Calculated properties

r2SCAN on r2SCAN+rVV10 geometries predicts that intact adsorbed Hf(OEt)4 on a-Al2O3 (7.2 OH/nm²) (surface concentration Γ = 0.45 nm⁻²) (remark: one small patch, and a learned potential made the glass; the surface is metastable, as it has a lower form; a bond of the surface opens) has an adsorbate-induced vacuum level shift relative to the adsorbate-free surface of 0.02 eV. r2SCAN on r2SCAN+rVV10 geometries gives the adsorbed product of the step O-ZnMe* + H2O → O-Zn(OH)* + CH4 (earlier: ZnMe2 binds at O-H and loses Me as CH4) on hydroxylated wurtzite ZnO(0001) (5.6 bridging OH/nm²) (surface concentration Γ = 0.92 nm⁻²) (remark: the slab has an unscreened polarization field; the product may have lower forms) an adsorbate-induced vacuum level shift relative to the adsorbate-free surface of 0.85 eV. r2SCAN on r2SCAN+rVV10 geometries predicts that reacted hexafluorobutadiene (split into 3 × F (on La) and C4F3 (on La and O)) on pristine hexagonal La2O3(0001) (surface concentration Γ = 0.83 nm⁻²) (remark: other products may be lower) has an adsorbate-induced vacuum level shift relative to the adsorbate-free surface of 0.59 eV. r2SCAN on r2SCAN+rVV10 geometries gives reacted ClF3 (split into ClF2 (on O) and F (on Ti)) on bare (101) surface of anatase TiO2 (surface concentration Γ = 0.86 nm⁻²) (remark: other products may be lower) an adsorbate-induced vacuum level shift relative to the adsorbate-free surface of 0.49 eV.